Calculated properties

Calculations on La$_{2}$Ge$_{2}$Se (No. 166) (at 4 GPa) with PET-OMAD-S (machine-learned potential) yield a wavenumber of the lowest-lying optical phonon at the Brillouin zone centre (negative if imaginary) of 94.78 1/cm.